Simulation summary

- monoclinic ZrO₂, Nb_Zr-Fᵢ associate, charge +1, spin 1/2, about C1 symmetry, nucleus: O with 1 F at 2.11 Å, 3 Zr at 2.20 to 2.25 Å and 1 O at 2.25 Å, with the most spin: PBEsol on HSE06 geometries (remark: a lower, rearranged state exists) isotropic ¹⁷O hyperfine constant A_iso -40.2 MHz, anisotropic part b of the ¹⁷O hyperfine interaction (A∥ = a_iso + 2b) -95.3 MHz, ¹⁷O nuclear quadrupole coupling e²Qq/h -8.96 MHz, spin-up minus spin-down electron count in the atom's Voronoi cell 0.606 electrons
- Zn-doped AlSb (F-43m, 6.25% of Al sites substituted, 1.1×10²¹ cm⁻³), periodic array of neutral dopants, at the undoped r2SCAN+rVV10 lattice, no spin-orbit coupling: r2SCAN (remark: not checked against measurements) energy of the L valley above the CBM (undoped) 0.229 eV, change with doping in the height of the L valley above the conduction band edge -0.013 eV, undoped-host Γ-valley offset EΓ − Ec 0.626 eV, doping-induced change in the conduction valley offset EΓ − Ec -0.032 eV
- trigonal V₂N (P3̄1m, No. 162), boron hopping between interstitial positions: r2SCAN (remark: not checked against measurements; the lowest interstitial has a host atom off its site, which may take a high barrier to reach; in the undisturbed crystal it would dissolve less, bind to vacancies more strongly and perhaps move faster) classical (001) in-plane migration barrier (no ZPE) 2.40 eV, ZPE-corrected diffusion barrier in the (001) plane 2.37 eV
- amorphous In-Ga-Zn-O (In:Ga:Zn = 3:2:1), O atom (bonded to 2 Ga and 1 Zn; 3.91 Å from the defect) at interstitial H (charge -1; as H on metal; nearest metals Zn at 1.6 Å, In at 1.9 Å, In at 2.8 Å, Ga at 3.1 Å and In at 3.4 Å): LAK on r2SCAN geometries (remark: such values missed their lab check; a learned potential made the glass; usually not the lowest form at this charge; includes a lasting rearrangement of the glass; the sign means little, as η is near 1) ¹⁷O quadrupolar coupling constant C_Q 4.34 MHz
- low-density a-InGaZnO₄ (ρ = 4.75 g/cm³), O atom (neighbours Ga at 1.85 Å (which has 4 O), In at 2.20 Å (4 O), In at 2.22 Å (5 O), In at 2.32 Å (4 O); 2.76 Å from the defect) at an O vacancy with one H 3.1 Å away (charge 0; as H on metal; the missing O was bonded to 1 In, 1 Ga and 1 Zn; the metals nearest to the vacant site are In at 1.7 Å, Zn at 2.2 Å, Zn at 3.2 Å, In at 3.4 Å and Ga at 3.4 Å): r2SCAN (remark: a learned potential made the glass; this form is never the stable one in HSE06) l = 0 component of the spin population in the atom's PAW augmentation sphere 0.006 electrons, p-electron spin moment of the atom within its PAW sphere 0.043 electrons
- Si₀.₅Ge₀.₅(100)-2×1 with one H saturating the dangling bond of each dimer atom, etch step (*Si)Ge(OH)3 + H2O(g) + H2O(g) → *SiH + Ge(OH)4(g) + H2O(g) (H2O breaking the last Ge-Si back bond, with a second H2O as the proton's relay; once the site has reacted with 2 H2O), at the Ge that starts bonded to O at 1.78, O at 1.79, O at 1.80 and Si at 2.40 Å, whose 2.40 Å bond breaks, 1.22 nm² cell: HSE06-D3(BJ)//r2SCAN+rVV10 with a ωB97M-V cluster correction (remark: not checked against measurements; may include the relief of strain in an etched pit; one random arrangement of the alloy) ΔE (separated reactants → separated products) 0.04 eV, energy of reaction from infinitely separated reactants to surface-bound products prior to desorption -0.92 eV, total desorption energy of the two gaseous products 0.96 eV
- interstitial N atom in the subsurface layers of the Al/Rh-terminated RhAl(110) slab, 1.3 N atoms/nm², most stable site up to 2.15 Å deep: r2SCAN+rVV10 on rescaled rev-vdW-DF2 geometries (remark: the same calculation in rev-vdW-DF2 missed its lab check on pure metals) energy of absorption per N atom from NH₃ gas with release of 3/2 H₂ gas (negative if exothermic) 2.84 eV, energy relative to adsorbed N 1.71 eV
- cubic Y2O3 (Ia-3), Si on Y's site, on the Y site with 6 O neighbours at a mean 2.28 Å, net spin 1 μB at charge +2 and 0 μB at charge +1: r2SCAN (remark: this method missed its lab check) double donor level (+1/+2) above Ev 0.03 eV, double donor level (+1/+2) below Ec 4.64 eV
- gas-phase protolysis Ir(acac)3 + HI → Ir(acac)2I + Hacac, Hacac: acetylacetone (enol), acac: acetylacetonate: transition-state theory with Eckart tunneling on PW6B95-D3(BJ)//ωB97X-D3(BJ) (remark: the same calculation in ωB97M-V missed its lab check on rates) log₁₀ of the second-order rate constant (cm³ molecule⁻¹ s⁻¹) in the infinite-pressure limit at 100 °C -26.2, log₁₀ of the second-order rate constant (cm³ molecule⁻¹ s⁻¹) in the infinite-pressure limit at 200 °C -23.4, log₁₀ of the second-order rate constant (cm³ molecule⁻¹ s⁻¹) in the infinite-pressure limit at 300 °C -21.6, log₁₀ of the second-order rate constant (cm³ molecule⁻¹ s⁻¹) in the infinite-pressure limit at 400 °C -20.3
- ZnO (P63mc) with Bi on 6.25% of the Zn sites (2.6×10²¹ cm⁻³), periodic array of neutral dopants, at the undoped r2SCAN lattice, no spin-orbit coupling: HSE06 on r2SCAN geometries (remark: not checked against measurements; the Fermi level is uncertain) Fermi energy EF above the conduction-band minimum (CBM) 1.044 eV
- amorphous Ta₂O₅ with a surface OH density of 4.7 nm⁻², C atom (in C2H6AlO; bonded to 2 H, C and Al) of the adsorbed product of the step O-AlEt2* + H2O → O-AlEt(OH)* + C2H6 (earlier: AlEt3 monomer binds at O-H and loses Et as C2H6), coverage 0.79 per nm²: r2SCAN ΔSCF on r2SCAN+rVV10 geometries (remark: not checked against measurements; one small patch, and a learned potential made the glass; the surface is metastable, as it has a lower form; the product may have lower forms) binding-energy shift ΔEB of the C 1s level relative to C with 2 H, C and Al as neighbors in gaseous Et3Al -1.73 eV, ΔBE_initial(C 1s) vs. C bonded to 2 H, C and Al in gaseous triethylaluminum -0.95 eV, final-state (screening) contribution to the C 1s core-level shift relative to C bonded to 2 H, C and Al in gaseous AlEt3 -0.78 eV
- 4H-SiC/SiO₂ heterostructure formed on the polar faces, C atom (bonded to 1 H at 1.09 Å and 3 Si at 1.86 to 1.87 Å; bonded to the added H; 3.9 Å into the 4H-SiC from the interface at the Si face (0001) of 4H-SiC) at a Si vacancy with added 3 H (charge -1; 3.4 Å into the 4H-SiC from the interface at the Si face (0001) of 4H-SiC) in a stack: HSE06 ΔSCF (remark: atoms' shifts narrowly missed their lab check; one small model of the interface) C 1s CLS vs. the same atom with the defect absent -0.50 eV
- vacant O site near the boundary between non-crystalline Al₂O₃ and non-crystalline SiO₂, 3.2 Å into the amorphous Al2O3 from interface 2, at a site bonded to 3 Al: HISS (remark: one site in one model; not converged with the cell's size; the same calculation in HSE06 missed its lab check) effective electron correlation energy, U_eff, of the defect in charge state 0 2.78 eV
- InN(0001):H, reaction AlCl3(g) + H* → AlCl2* + HCl(g) (exchange with a surface group; the molecule's Cl atom bonds to the surface group's H atom, and the rest of the molecule stays on the surface) at a surface In atom, H on three top atoms in four, 1.30 nm² cell: rev-vdW-DF2//r2SCAN+rVV10 (remark: not checked against measurements) energy of adsorption before reaction, with negative values for bound states -1.47 eV, ΔE_rxn from the separated reactants to the separated products -0.21 eV, E_rxn with the gaseous product still adsorbed, relative to the separated reactants -0.40 eV, energy cost of desorbing the gaseous product from the surface 0.19 eV
- monoclinic ordered Sc₀.₁₂₅Al₀.₈₇₅N (Cm, No. 8), Agᵢ, an ordered alloy, with the pure elements as reservoirs: rev-vdW-DF2 with HSE06 band edges (remark: a lower state may be missing; not checked against measurements) energy of defect formation with the Fermi level at the gap centre 5.91 eV, equilibrium charge state for a mid-gap Fermi level 1 e
- F on O's site in amorphous In-Ga-Zn oxide (In:Ga:Zn = 2:3:1), at an O site originally bonded to Ga at 1.94 Å, Ga at 2.06 Å, In at 2.23 Å, In at 2.37 Å: HSE06 (remark: a learned potential made the glass; not checked against measurements; one site in one model) Fermi level, counted upwards from the conduction band minimum, at which the ion takes two electrons and parts into a neutral O vacancy and a distant ion (charge +1) 0.84 eV
- diamond cubic Si (Fd-3m), Bi on Si's site next to interstitial C, net spin 0 μB at charge +1 and 1 μB at charge 0, in a metastable form at charge 0: DD-r2SCAN (remark: such values missed their lab check) PL FWHM (0 K, electron capture, initial charge +1) 0.07 eV, full width at half maximum of the emission band at 0 K for hole capture at charge 0 0.12 eV
- vacant O site near the boundary between non-crystalline HfO₂ and non-crystalline InGaZn₄O₇, 1.8 Å into the amorphous InGaZn4O7 from interface 1: HISS (remark: one site in one model; one charge is only metastable; the glass itself may hold the carrier; a lower structure may be missing; the same calculation in HSE06 missed its lab check) thermodynamic transition level ε(+2/0) relative to the valence band maximum of amorphous InGaZn₄O₇ 3.80 eV
- N replacing O near the interface of an amorphous Al₂O₃ layer on amorphous InGaZnO₄, 1.8 Å into the amorphous InGaZnO4 from interface 2, at a site bonded to 2 In + 2 Zn: HSE06 (remark: one site in one model; a metastable level; includes a wider rearrangement of the stack; not converged with the cell's size; this method missed its lab check) thermodynamic transition level ε(+2/+1) relative to the valence band maximum of amorphous InGaZnO₄ 1.55 eV, Ec − E(+2/+1), amorphous InGaZnO₄ 1.07 eV, thermodynamic transition level ε(+2/+1) relative to the valence band maximum of amorphous Al₂O₃ 1.44 eV, Ec − E(+2/+1), amorphous Al₂O₃ 4.00 eV
- elementary step CH₂CH* → CH₂* + CH* over Al/Cu-terminated CuAl₂(101) (θ phase): harmonic transition-state theory on r2SCAN+rVV10//rev-vdW-DF2 (remark: the same calculation in rev-vdW-DF2 missed its lab check on barriers; the barrier may be too low, as DFT didn't follow the whole path) log10 of the forward rate coefficient in s⁻¹ at 200 °C -1.1, log10 of the forward rate coefficient in s⁻¹ at 300 °C 1.3, log10 of the forward rate coefficient in s⁻¹ at 400 °C 3.0, 300 °C reverse rate constant per site at unit coverages, log10(k/s⁻¹) 6.6
- cubic CoSi₂ (Fm3̄m, No. 225), helium hopping between interstitial positions, on the way He takes a site of Co and pushes that atom out, at the highest saddle for diffusion in three dimensions, He next to 8 Si and 6 Co, host Co displaced off the lattice sites: r2SCAN shortest He-Si interatomic distance 2.33 angstrom, shortest He-Co interatomic distance 2.63 angstrom, offset of the helium atom from the closest occupied silicon site (perfect-crystal position) 2.26 angstrom, shortest He–V_Co distance 2.6 angstrom
- Cp adsorbed on Ir(211) precovered with 5.5 O per nm², 1.09 nm² cell: RPBE//rev-vdW-DF2 (remark: the same calculation in rev-vdW-DF2 missed its lab check on clean surfaces) formation energy ΔEf with respect to gaseous CH₄ and H₂ 6.33 eV, coverage-induced change in adsorption energy from the clean surface (positive if weaker) 1.41 eV
- SiH₃SiH₂/CoSi(100) adsorption system (Co/Si-terminated, 3.4 CO/nm² preadsorbed), 1.17 nm² cell: rev-vdW-DF2 (remark: this method missed its lab check on clean surfaces) formation energy ΔEf with respect to gaseous SiH₄ and H₂ -2.54 eV, coverage-induced change in adsorption energy from the clean surface (positive if weaker) -0.11 eV
- F-terminated amorphous Al₂O₃ (7.2 F nm⁻²), surface Al atom (bonded to F and 3 O; 1.6 Å below the adsorbate-free surface's top heavy atom) beside intact adsorbed H2O2, coverage 0.90 per nm²: HSE06 ΔSCF on r2SCAN+rVV10 geometries (remark: its lab check passed, but had no case like this; one small patch, and a learned potential made the glass; the surface is metastable, as it has a lower form; its calibration, in a metal, may not carry over; a bond of the surface opens) Al 2p3/2 core ionization energy (relative to the vacuum level of the surface with no adsorbate, calibrated using one experimental peak) 81.09 eV
- dissociation of adsorbed CH₃CHCH₂ into adsorbed CH₂CHCH₂ and adsorbed H on the Si-terminated (011) surface of PtSi (b < a < c setting) precovered with 12.7 Pt per nm², 1.58 nm² cell: RPBE//rev-vdW-DF2 (remark: the layer has a lower arrangement that the search missed; the surface itself rearranges; counts from the reactant's rearranged layer; the layer is metastable) transition-state energy relative to the gas-phase reactant 0.38 eV
- HBr-mediated Ga–Sb bond scission in the GaSb model cluster Ga(OH)₂(H₂O)-SbH₂ in water, 3 further explicit waters, etchant at 1 mol/L, its parts already together, a path on which the metal first binds the new group: ωB97M-V/SMD//B3LYP-D4 (remark: this method missed its lab check; the metal has fewer neighbors than in many solids, so may react far more easily than its film; the metal may hold too few waters; ωB97M-V's barriers on metals are below measured ones) ΔE‡_elec(gas) contribution to ΔG‡ (25 °C) 141.8 kJ mol⁻¹, continuum solvation contribution to the Gibbs energy of activation at 25 °C -27.5 kJ mol⁻¹, ΔZPE term of the free-energy barrier ΔG‡ at 25 °C -12.5 kJ mol⁻¹, thermal enthalpy component of the free energy barrier at 25 °C -3.1 kJ mol⁻¹, activation entropy term −TΔS‡ at 25 °C 8.3 kJ mol⁻¹
- Si₃N₄/Al₀.₂₅Ga₀.₇₅N system (polar Al₀.₂₅Ga₀.₇₅N orientations), N atom (bonded to 3 Si at 1.73 to 1.88 Å; 3.5 Å from the defect's centre; 3.7 Å into the amorphous Si3N4 from the interface at the metal face (0001) of Al0.25Ga0.75N) at an N vacancy (charge -1; 5.3 Å into the amorphous Si3N4 from the interface at the N face (000-1) of Al0.25Ga0.75N) in a stack: HSE06 (remark: one small model of the interface) ground-state intrinsic atomic orbital charge q_IAO of N -1.09 e
- a shorted capacitor of wurtzite ZnO (0001) between N-ended VN(111) electrodes, 8 cation planes thick, rock-salt VN strained to fit the film, abrupt single-domain model: LDA on r2SCAN+rVV10 geometries (remark: the same calculation in HSE06 missed its lab check; an electrode reconstructed; a band edge is near the Fermi level in r2SCAN+rVV10, so carriers may spill into the film) electron barrier Φe at the interface with negative bound polarization charge 0.70 eV, conduction-band offset from the electrode Fermi level (P toward the interface) 0.00 eV, p-type SBH (polarization away from the interface) 0.06 eV, hole Schottky barrier height with polarization pointing toward the interface 0.76 eV
- uncovered (110) face of tantalum, surface Ta atom (bonded to 10 Ta, and to N of the adsorbate; 0.3 Å above the adsorbate-free surface's top heavy atom; one of 2 alike) beside reacted SiH(NMe2)3 (split into C6H18N3Si (on Ta) and H (on Ta)), coverage 0.81 per nm²: PBEsol ΔSCF on r2SCAN+rVV10 geometries (remark: its lab check passed, but had no case like this; other products may be lower) Ta 4f7/2 core-level binding energy relative to EF (calibrated against one experimental peak) 22.20 eV, Ta 4f7/2 CLS relative to the substrate component 0.64 eV
- Ti5Si3 (P63/mcm), Br trapped at a vacancy of Ti, the lowest of the inequivalent Ti sites, Br next to 5 Ti and 3 Si, including the vacancy's formation, Br taken from Br2 gas, removed Ti referred to the pure element: PBEsol on rescaled r2SCAN geometries (remark: not checked against measurements) solution energy without ZPE correction 2.03 eV, solution energy including r2SCAN zero-point energy 2.06 eV
- clean bixbyite In₂O₃(111) surface, Cl atom (bonded to Hf, and to In of the surface) of intact adsorbed HfCl4, coverage 0.56 per nm²: r2SCAN on r2SCAN+rVV10 geometries (remark: partly dissociated, with a bond stretched by over 18%; at best metastable, as a reacted form is lower) net Bader charge of the chlorine atom in the ground state -0.70 e, Bader charge of Cl with the core hole (hole charge included) -0.01 e, increase in the adsorbate's Bader electron population with the core hole (an overestimate of the charge transfer) 0.23
- uncovered (111) face of platinum, surface Pt atom (bonded to 9 Pt, and to C of the adsorbate; 0.2 Å above the adsorbate-free surface's top heavy atom) beside the adsorbed product of the step InMe3 → InMe2* + Me*, coverage 0.94 per nm²: r2SCAN on r2SCAN+rVV10 geometries (remark: the program warned about the relaxation's electronic state; the product may have lower forms) net Bader charge of the platinum atom in the ground state 0.07 e, Bader charge of Pt with the core hole (hole charge included) 0.09 e